Na2LiAsSe4 (I-4) | CAM-B3LYP | theoretical band gap: 4.74 eV
ordered HgTe$_{0.75}$S$_{0.25}$ (P$\bar{4}$3m) | DFT (r2SCAN) | highest zone-centre vibration of the computed cell: 210.2 cm⁻¹ | energy of mixing from HgTe and HgS in the F-43m structure: 22.89 meV/atom
RuAl$_{2}$ (Fddd), +1% biaxial strain in the (100) plane | hybrid DFT (HSE06) | theoretical smallest direct gap: 1.705 eV | energy relative to the unstrained cell: 3.525 meV/atom | mean in-plane stress, positive in tension: 4.066 GPa
La$_{3}$GaC (Pm$\bar{3}$m), on the lattice of Gd3GaC | hybrid DFT (HSE06) | density of states within about 0.2 eV of the Fermi level: 0.524 states/eV per atom